DFT results

Within r2SCAN+D3(BJ)-ATM, Li$_2$SnF$_6$ [P321] (under biaxial strain of +2% in the (10$\bar{1}$0) plane) is found to have an electron band mass of 0.78 m_e.
Ni3Ag6InSb [Cm] (-1% uniaxial strain along [010]) was studied in r2SCAN meta-GGA, where its cell length a equals 8.710 Å, its lattice constant b equals 4.021 Å, its unit-cell edge length c equals 10.66 Å, its crystallographic density D$_x$ equals 9.897 g/cm3, its mean nearest-neighbour distance equals 2.733 Å and its minimum first-shell distance around Ni equals 2.688 Å.
Cs$_2$IrF$_6$ [Fm$\bar{3}$m] (under biaxial strain of +1% in the (111) plane) was studied in r2SCAN meta-GGA, where its spin polarization near the Fermi level equals -100 %, its maximum atom-resolved spin moment equals 0.718 μB and its average in-plane stress (tensile positive) equals 0.277 GPa.
Hf$_3$NbMn$_4$ [Pmmm] was studied in BEEF-vdW, where its average DOS within approximately ±0.2 eV of the Fermi level equals 1.057 states/eV per atom.